Calculated properties

crystal & system & method & remark & barrier to the t-phase [meV per formula unit] \\
\hline
Sr-doped polar orthorhombic ZrO$_{2}$ (Pca2₁) with Sr on 6.25% of cation sites and charge-compensating vacancies on 3.12% of O sites & uniform switching through the tetragonal structure, (001) film, ε$_{biax}$ = 0%, one quasirandom Zr$_{30}$Sr$_{2}$O$_{62}$ cell & r2SCAN+rVV10 & not checked against measurements; the tetragonal structure is distorted; the reversed state isn't stable & 18.8 \\